{"compound": "Rb2PuO5", "space_group": "P4/mmm", "method": "r2SCAN meta-GGA", "calculated band gap in the semiconducting spin channel [eV]": 2.28}
{"compound": "Ag3Cl8", "space_group": "C2/m", "method": "r2SCAN+rVV10", "calculated band gap in the semiconducting spin channel [eV]": 0.36}
{"compound": "Fr2K(CO3)2", "space_group": "C2/m", "method": "r2SCAN meta-GGA", "calculated band gap in the semiconducting spin channel [eV]": 5.34}
{"compound": "Ba3LaHf2O9", "space_group": "P-3m1", "method": "r2SCAN meta-GGA", "calculated band gap in the semiconducting spin channel [eV]": 4.69}
{"compound": "Ba2YMnTe5", "space_group": "Cmc2_1", "method": "r2SCAN+rVV10", "calculated band gap in the semiconducting spin channel [eV]": 1.54}
{"compound": "FeGeIrO6", "space_group": "P-31c", "method": "r2SCAN+U", "calculated band gap in the semiconducting spin channel [eV]": 1.42}
{"compound": "K2ScNp3O12", "space_group": "R-3m", "method": "r2SCAN meta-GGA", "calculated band gap in the semiconducting spin channel [eV]": 1.37}
{"compound": "KBa2TeO6", "space_group": "P2_1/c", "method": "r2SCAN meta-GGA", "calculated band gap in the semiconducting spin channel [eV]": 4.43}